Task: estimate the LAK on r2SCAN geometries result for an In atom (bonded to 6 O; to 5 O without the defect; 3.83 Å from the defect) at an O vacancy (charge +2; the missing O was bonded to 3 In; nearest metals In at 2.7 Å, In at 2.7 Å, Ga at 2.8 Å, In at 2.9 Å and In at 3.2 Å) in amorphous indium gallium oxide with an atomic In:Ga ratio of 1:1 (remark: such values missed their lab check, which had only other elements; a learned potential made the glass).
Answer: quadrupole coupling C_Q of ¹¹⁵In 199 MHz

Q: What does r2SCAN+rVV10 give for CF2/InP(100)-(2×2), P dimers with one H apiece (0.72 intact molecules per nm²) (remark: at best metastable, as a reacted form is lower in r2SCAN+rVV10; a bond of the surface opens)?
A: The shortest bond from adsorbate C to surface In is 2.23 Å, the shortest bond from adsorbate C to surface P is 1.88 Å and the largest change in C-F bond length on adsorption is 0.098 Å.

Task: estimate the harmonic transition-state theory on optB88-vdW//rev-vdW-DF2 result for SiH4* → SiH3* + H* on NiSi(111) (Ni/Si-terminated) with 0.6 nm⁻² of preadsorbed 1,4-diisopropyl-1,4-diazabutadiene (1.54 nm² cell, iPr-dad: 1,4-diisopropyl-1,4-diazabutadiene) (remark: the same calculation in rev-vdW-DF2 missed its lab check on clean surfaces' barriers).
Answer: log10 of the forward rate constant in s⁻¹ (200 °C) 7.4, log10 of the forward rate constant in s⁻¹ (300 °C) 7.9, log10 of the forward rate constant in s⁻¹ (400 °C) 8.3, log10 of the backward rate constant in s⁻¹ (300 °C, per site at unit coverages) -1.3 and log10 of the reaction probability per collision from the gas (300 °C, if the layer doesn't block it) -2.9

Q: What does DFT-PBEsol give for a cluster of 6 Sn atoms on α-cristobalite SiO2(101) terminated by 2.4 OSi(CH3)3 and 2.4 OH groups per square nanometer (most stable structure located, not reacted with the substrate) (remark: the same calculation in r2SCAN+rVV10 missed its lab check; may include a change of the surface itself; the program warned about an electronic state)?
A: The binding energy per atom against free atoms (positive if bound) is 2.92 eV.

Q: What does DFT-HSE06 give for a substitutional P impurity at the Se site (PSe) in zinc-blende ZnSe (space group F-43m, cubic) (ground-state structure at each charge state q) (remark: not checked against measurements)?
A: The change in formation energy at a hydrostatic volume change of -1.5% (charge -1, Fermi level at the valence band top) is -30 meV, the change in formation energy at a hydrostatic volume change of +1.5% (charge -1, Fermi level at the valence band top) is 27 meV, the change in formation energy at -2% biaxial strain in the (001) plane in the most favourable orientation (charge -1, Fermi level at the valence band top) is -92 meV, the change in formation energy at +2% biaxial strain in the (001) plane in the most favourable orientation (charge -1, Fermi level at the valence band top) is -66 meV, the change in formation energy at -1% strain under uniaxial stress along [110] in the most favourable orientation (charge -1, Fermi level at the valence band top) is -53 meV and the change in formation energy at +1% strain under uniaxial stress along [110] in the most favourable orientation (charge -1, Fermi level at the valence band top) is -18 meV.

Q: What does HSE06 on r2SCAN geometries give for Nb_Mg-doped MgZnO2 (Pmc21) at 6.25% site fraction, 1.3×10²¹ Nb/cm³ (ordered alloy, periodic dopants in charge state q = 0, undoped lattice parameters from r2SCAN, w/o SOC) (remark: not checked against measurements)?
A: The Fermi level above the conduction band edge (undoped host with as many electrons in jellium) is 1.144 eV.

Q: What does TASK on r2SCAN+rVV10 geometries give for a w-AlN(0001) parallel-plate capacitor (HfN(110) plates, shorted, V = 0) (8 cation layers thick, rock-salt HfN strained to match the film, abrupt interfaces, single domain) (remark: the same calculation in r2SCAN+rVV10 missed its lab check; includes any change in the interface's bonding)?
A: The change in the electron barrier on polarization switching (pointing away from the electrode minus toward it) is 1.25 eV.

Q: What does r2SCAN-D4//ωB97X-D3(BJ) give for an intermediate of the gas-phase reaction CoCp(CO) + Si(OH)3(Si(OH)3) → Co(Si(OH)3)2Cp(CO) (triplet, with both the old and the new bonds; second reactant: a molecular model of an oxygen vacancy, which is an Si-Si bond; surface modeled: silica) (remark: not checked against measurements)?
A: The enthalpy at 298 K relative to the separated reactants is -43.5 kJ/mol.

Task: estimate the HSE06 on r2SCAN geometries result for a Zn atom (bonded to 5 O; 3.26 Å from the defect) at an O vacancy with one H 2.3 Å away (charge +1; as H on metal; the missing O was bonded to 1 In, 1 Ga and 2 Zn; the metals nearest to the vacant site are Ga at 2.0 Å, Zn at 2.2 Å, Zn at 2.4 Å, In at 3.0 Å and Ga at 3.1 Å) in amorphous form of InGaZnO4 (remark: such values missed their lab check; a learned potential made the glass).
Answer: quadrupole coupling C_Q of ⁶⁷Zn 16.3 MHz

Task: estimate the r2SCAN + harmonic transition-state theory result for interstitial Cl (Cl_i) diffusion in TiAlN2 (space group I41/amd, tetragonal) (ground state Cl_N with the N atom pushed out, fast direction lying in (001), p(Cl2) = 1 bar, infinite dilution, compound formation suppressed) (remark: not checked against measurements; the small cell strains the interstitial, raising its energy; the small cell strains the saddle, raising its energy; a lower path may have been missed).
Answer: log10 of the permeability in atoms/(m s) (100 °C) -133.7, log10 of the permeability in atoms/(m s) (400 °C) -66.6 and log10 of the permeability in atoms/(m s) (800 °C) -35.4

Task: estimate the LAK on r2SCAN geometries result for an In atom (neighbours O at 2.05, 2.11, 2.11, 2.13 and 2.28 Å; nearest metal Ga at 2.84 Å; 2.27 Å from the defect) at an O vacancy (charge +2; the missing O was bonded to 1 In, 2 Ga and 1 Zn; nearest metals In at 2.3 Å, Ga at 2.3 Å, Ga at 2.4 Å, Zn at 2.9 Å and Ga at 3.0 Å) in In-Ga-Zn oxide (amorphous, 3:2:1 metal atomic ratio) (remark: such values missed their lab check, which had only other elements; a learned potential made the glass).
Answer: quadrupole coupling C_Q of ¹¹⁵In 282 MHz and field-gradient asymmetry η 0.36

Task: estimate the RPBE on rescaled r2SCAN geometries result for interstitial He (He_i) diffusion in TiSi (space group Pnma, orthorhombic) (remark: not checked against measurements).
Answer: migration barrier for diffusion in three dimensions (without zero-point energy) 0.87 eV and migration barrier for diffusion in three dimensions (with zero-point energy from r2SCAN) 0.90 eV